First-principles data

Task: estimate the DFT-PBEsol result for In_Cr in monoclinic CuCrO₂ [C2/m, #12] (1 in 8).
Answer: total magnetization of the cell 3 μB and max. atomic spin moment m_s 2.707 μB